w-AlN, Al-site Ni, charge -2, spin 1/2, about Cs symmetry, nucleus: Al with 4 N at 1.82 to 1.91 Å, 3.17 Å from the atom with the most spin; HSE06 (remark: the isotropic part lacks core polarization); ²⁷Al principal hyperfine constant Aii (smallest in magnitude) 1.29 MHz; ²⁷Al principal hyperfine constant Aii (middle in magnitude) 1.75 MHz; principal ²⁷Al hyperfine coupling of largest magnitude 3.31 MHz